Task: estimate the r2SCAN+rVV10 result for the NdCd(110)/RbHoO$_{2}$(10$\bar{1}$4) interface (remark: this method failed a lab check: work of separation).
Answer: work of interfacial separation 0.98 J m-2

Q: What does r2SCAN+rVV10 give for the FePd(001)/ZnO(11$\bar{2}$0) interface (remark: this method failed a lab check: work of separation)?
A: The work of interfacial separation is 1.96 J m-2.

Task: estimate the r2SCAN with HSE06 band edges result for the LaRu$_{2}$/In$_{2}$AsP(110) interface (remark: this method failed its lab check).
Answer: n-type SBH -0.29 eV and p-type SBH 1.04 eV

Q: What does HSE give for the cubic CdS(100)/cubic CdSe(100) heterojunction, coincidence cell 4?
A: The VBO (CdS relative to CdSe) is -0.52 eV.

Task: estimate the HSE result for Hf substituting for Ga at the Au(001)/β-Ga$_{2}$O$_{3}$(100) interface (2.83×10¹⁴ per cm²) (remark: a lone dopant may differ; an idealized interface; the same calculation in r2SCAN failed its lab check on Si and Ge).
Answer: −E$_{seg}$ for a dopant on the Ga site in bulk β-Ga$_{2}$O$_{3}$, with E$_{seg}$ = E(main interface site) − E(bulk) 1.35 eV, E(X_Ga, fourth atomic layer of β-Ga$_{2}$O$_{3}$) − E(X, main interface site) 1.88 eV and energy of the dopant on an Ga site in the first atomic layer of beta-Ga$_{2}$O$_{3}$, measured from the main interface site 0.00 eV

Q: What does r²SCAN give for the Ni$_{3}$B/diamond(001) interface?
A: The interfacial energy γ is 4.15 J m-2.

Q: What does r2SCAN+rVV10 with HSE06 band edges give for the CuCl(110)/B$_{6}$P(10$\bar{1}$1) heterojunction?
A: The VBO (CuCl relative to B$_{6}$P) is 0.42 eV and the CBO (CuCl relative to B$_{6}$P) is -0.42 eV.

Q: What does r2SCAN+rVV10 with HSE06 band edges give for a LuPd(110) contact to RbErO$_{2}$(0001) (remark: this method failed a lab check: a barrier's change between two metals on one substrate; 4f levels left out)?
A: The n-type SBH is 4.42 eV and the p-type SBH is 0.67 eV.

Task: estimate the r2SCAN with HSE06 band edges result for the Ni$_{2}$Ge/InGaP$_{2}$(110) interface (remark: this method failed a lab check: a barrier's change between two contacts on one III–V crystal; this method failed a lab check: a barrier's change between two nitrides or other such compounds on Si or Ge).
Answer: n-type SBH 0.81 eV and p-type SBH 0.93 eV

Q: What does r2SCAN+rVV10 give for Pd(001) on C(111) (diamond structure) (remark: this method failed its lab check)?
A: The work of separation (WoS) is 2.22 J m-2, the interfacial work of adhesion (bounded above by 2γ of the metal) is 2.22 J m-2 and the Young contact angle θ$_{Y}$ is 87 deg.
When Pd on C (graphite) is measured, the work of adhesion is 2.5 J/m² (1833 K, liquid metal, contact angle).

Task: estimate the dielectric-dependent PBE0 result for the a-ZrO$_{1.71}$N$_{0.19}$/GaAs heterojunction (remark: a learned potential made the glass; this method failed its lab check).
Answer: theoretical band gap of the dielectric 4.737 eV

Task: estimate the r²SCAN result for the Al/InAs(110) interface.
Answer: interfacial energy γ 0.65 J m-2